Computed values

Within DFT (r2SCAN), molybdenum monocarbide (MoC) (space group P63/mmc, No. 194) (at 10 GPa) is found to have a volume of 10.2 Å³/atom. When TiOF (rutile, P42/mnm) is measured, the density is 4.22 g/cm³ (X-ray density, X-ray cell). TiOF (space group R-3m) was studied in DFT (PBEsol), where its lattice constant a equals 3.447 Å, its lattice constant c equals 17.32 Å, its density equals 4.632 g/cm³, its mean distance to the nearest neighbour equals 2.089 Å, its shortest distance from O to its first shell of neighbours equals 2.021 Å and its longest distance from O to its first shell of neighbours equals 2.041 Å. Within DFT (PBE), KSn2 (space group Fd-3m, No. 227) is found to have a volume of 32.6 Å³/atom. Measurements on CaCl2 (Pnnm) find a refractive index of 1.605 (hydrophilite, at 589 nm). Within DFT (PBEsol), orthorhombic calcium chloride (space group Pnnm, No. 58) is found to have a mean electronic relative permittivity of 2.854 and a long-wavelength refractive index (mean over directions) of 1.689. Within PBE+U, Mn4BO7 (space group P63) is found to have a volume of 10.8 Å³/atom. Within DFT (PBEsol), Ge3Si3N8 (space group C2) is found to have an electron effective mass of 0.37 m_e. Within DFT (PBE), Cd2ZnS2Se (space group P3m1) (+6.75% shear strain between [0001] and [1-100]) is found to have a mean distance to the nearest neighbour of 2.509 Å, a shortest distance from Zn to its first shell of neighbours of 2.464 Å and a longest distance from Zn to its first shell of neighbours of 2.496 Å. Within DFT (PBE), Ba2SnPbO6 (space group P4/mmm, No. 123) is found to have a density of 7.396 g/cm³, a mean distance to the nearest neighbour of 2.285 Å, a lattice constant a of 4.274 Å, a lattice constant c of 8.562 Å and a mean distance from the Sn site to its 6 nearest neighbours of 2.112 Å.